Simulation summary

With PBE, we obtain for the (110) surface of WGeSi [I4mm] (11.6 Å film) an average nearest-neighbor distance of 2.567 Å, a distance between the top and bottom atomic planes of the slab of 9.717 Å and a minimum interatomic distance of 2.496 Å.
With SevenNet-l3i5 (machine-learned potential), we obtain for the (11-20) surface of CdZnTe2 [P3m1] (4.5 Å film) an E_surf of 0.1 J/m².